Computed values

## γ-InSe (R3m) with 6.25 % of the In atoms substituted by Cd, i.e. 1.1×10²¹ Cd per cm³, bulk, supercell with neutral dopants, site next to 3 Se and 1 In in the lower (−z) half-layer, fixed undoped r2SCAN+rVV10 lattice, Wyckoff site symmetry 3m, spin-orbit coupling omitted
LAK on r2SCAN+rVV10 geometries results
remark: not checked against measurements; another form is close in energy, and other methods may prefer it
Cd character at the bottom of the conduction band: 1.0 %
conduction band edge spin splitting (minority minus majority): 0.015 eV